First-principles data

According to r2SCAN+rVV10, W_5 cluster on 1L-MoSe2 (most stable three-dimensional or standing geometry) has a shortest W-W distance within the cluster of 2.33 Å, a shortest distance to a surface Se atom of 2.55 Å, a net Bader charge on the cluster of 1.17 e, a net Hirshfeld spin moment on the cluster of 1.1 μB and an adhesion energy against the free cluster frozen in this shape (positive if bound) of 4.16 eV.
According to r2SCAN+rVV10, W4 cluster adsorbed on clean TaC(100) (lowest-energy structure lying parallel to the surface) has a shortest W-W distance within the cluster of 2.51 Å, a shortest distance to a surface C atom of 2.01 Å, a net Bader charge on the cluster of 0.57 e, a net Hirshfeld spin moment on the cluster of 0.0 μB and an adhesion energy against the free cluster frozen in this shape (positive if bound) of 14.62 eV.
At the r2SCAN+rVV10 level, W_4 cluster on 1L-MoTe2 (most stable three-dimensional or standing geometry) shows a shortest W-W distance within the cluster of 2.28 Å, a shortest distance to a surface Te atom of 2.60 Å, a net Bader charge on the cluster of 0.77 e, a net Hirshfeld spin moment on the cluster of 0.0 μB and an adhesion energy against the free cluster frozen in this shape (positive if bound) of 4.84 eV.
According to r2SCAN+rVV10, a supported W_5 cluster on 1L HfS2 (1T polytype) (lowest-energy structure lying parallel to the surface) (remark: the flat form isn't level) has a shortest W-W distance within the cluster of 2.29 Å, a shortest distance to a surface S atom of 2.31 Å, a net Bader charge on the cluster of 1.83 e, a net Hirshfeld spin moment on the cluster of 1.7 μB and an adhesion energy against the free cluster frozen in this shape (positive if bound) of 8.26 eV.